near-interface oxygen vacancy at SiO<sub>2</sub>/4H-SiC(1-100), z = 4.6 Å into a-SiO<sub>2</sub> (z = 0 at interface 2), bonding neighbors: 2 Si by r²SCAN (remark: one site in one model; shallow levels aren't counted) => thermodynamically stable charge state with E<sub>F</sub> at the 4H-SiC valence band maximum 2 e, thermodynamically stable charge state with the Fermi level at the 4H-SiC CBM 0.00 e